Simulation summary

At the PBE+D3(BJ) level, trigonal MoReS2Se2 (space group #156) shows an atomic volume of 18 Å^3/atom.